Calculated properties

Within PBE, sulvanite Cu3VS4 is found to have a shear modulus of 26 GPa and a Young's modulus of 64 GPa.
Within r2SCAN, KCu4S3 (space group P63/mmc) is found to have a density of 4.66 g/cm³, an energy above competing phases of 29 meV/atom, a cohesive energy of 3.66 eV/atom and a states at Fermi level of 0.50 per eV per atom. When KCu4S3 (tetragonal, P4/mmm) is measured, the density is 4.565 g/cm³ (X-ray density).
Within r2SCAN, cubic perovskite SrCuO3 is found to have a density of 5.88 g/cm³, an energy above competing phases of 129 meV/atom, a cohesive energy of 4.37 eV/atom and a states at Fermi level of 0.51 per eV per atom.
Within r2SCAN, cubic KBaSb2O6 (space group Fm-3m) is found to have a net moment of 0.00 μB/atom.
Within r2SCAN, LiSiB (space group F-43m) is found to have a bulk modulus of 121 GPa.
AgBaGdTe3 (space group Cmcm) was studied in PBE, where its volume equals 33.3 Å³/atom.
Within r2SCAN, trigonal ScMgIn (space group P3m1) (spin-unpolarized) is found to have a density of 4.60 g/cm³, a cohesive energy of 3.06 eV/atom and a states at Fermi level of 0.52 per eV per atom.
Within r2SCAN+U, tetragonal Na2CuFeO4 (space group P42/m) is found to have a net moment of 0.00 μB/atom.
orthorhombic VFe2BeB4 (space group Pmmm) was studied in PBE, where its energy of formation equals -0.49 eV/atom.
GdOs3BeB (space group P63/mmc) was studied in r2SCAN, where its largest atomic moment equals 7.12 μB, its magnetisation equals 0.92 T, its size of the spin polarisation at Fermi level equals 1 % and its lead of parallel spins over the best other order equals 31 meV per magnetic atom.
LaBi2Te2F2 (space group R-3m) was studied in HSE06, where its calculated band gap equals 0.80 eV.
cubic TaNbC2 (space group Fd-3m) was studied in r2SCAN, where its density equals 11.06 g/cm³, its energy above competing phases equals -5 meV/atom, its cohesive energy equals 8.07 eV/atom and its states at Fermi level equals 0.35 per eV per atom.
Within PBE, monoclinic Pb2S4O6(SO4) (space group C2) is found to have a density of 4.12 g/cm³, an energy above competing phases of 42 meV/atom and a cohesive energy of 4.24 eV/atom.
tetragonal Mn8Al9Si7 (space group P4mm) was studied in r2SCAN, where its volume equals 12.2 Å³/atom.
chalcopyrite silver gallium telluride was studied in r2SCAN, where its density equals 5.85 g/cm³, its energy above competing phases equals -43 meV/atom and its cohesive energy equals 2.90 eV/atom. In experiments on it, the density is 6.05 g/cm³ (chalcopyrite, X-ray) and the cohesive energy is 2.81 eV per atom (mass spectrometry).
Within r2SCAN+U, K2WF7 (space group C2221) (remark: the magnetic order is undecided) is found to have a largest atomic moment of 0.47 μB, a magnetisation of 0.06 T and a lead of parallel spins over the best other order of 0.0 meV per magnetic atom.
tetragonal LiCaWF8 (space group I-4) was studied in r2SCAN+U (remark: the magnetic order is undecided), where its net moment equals 0.09 μB/atom.
Within a test of r2SCAN+U's magnetic order (no splitting calculated), tetragonal chromium(III) arsenate (space group P-421m) is found to have a mean altermagnetic splitting in HSE06 of 0.000 eV.
TiV2O7 (space group Amm2) was studied in r2SCAN, where its calculated band gap equals 2.37 eV.
rhombohedral Sc2Fe3Co (space group R-3m) was studied in PBE, where its energy of formation equals -0.31 eV/atom.
Within r2SCAN+U+rVV10, orthorhombic potassium manganese chloride (space group Pnma) is found to have an energy of formation of -1.91 eV/atom. When KMnCl3 (phase not stated) is measured, the formation enthalpy is -223.4 kcal/mol, or -1.938 eV/atom (298 K, solution calorimetry).
Cd2AuGaO4 (space group P-3m1) was studied in r2SCAN, where its energy of formation equals -1.10 eV/atom.
Within r2SCAN, tetragonal TaNi2Si2 (space group I4/mmm) is found to have an energy of formation of -0.52 eV/atom.
orthorhombic KAuCO3 (space group Pmma) was studied in HSE06+D3, where its net moment equals 0.00 μB/atom.